{"formula": "Y3N2", "sg": "#166", "xc": "HSE06+D3(BJ)", "DOS near E_F (about ±0.2 eV) [states/eV per atom]": 0.418}
{"formula": "TaNi6Sn", "sg": "P4/mmm", "case": "on the lattice of TaPt6Sn", "xc": "r²SCAN", "DOS near E_F (about ±0.2 eV) [states/eV per atom]": 0.708}
{"formula": "LuCoIrGe2", "sg": "#119", "case": "+0.75% biaxial strain parallel to (001)", "xc": "r²SCAN", "DOS near E_F (about ±0.2 eV) [states/eV per atom]": 0.379, "strain-induced change in total energy [meV atom⁻¹]": 1.597, "direction-averaged in-plane stress σ_ip (positive for tension) [GPa]": 2.007}
{"formula": "cubic Laves phase TiCo2", "case": "+3% biaxial strain parallel to (110)", "xc": "GGA-PBEsol", "DOS near E_F (about ±0.2 eV) [states/eV per atom]": 1.482, "strain-induced change in total energy [meV atom⁻¹]": 27.23, "direction-averaged in-plane stress σ_ip (positive for tension) [GPa]": 11.59}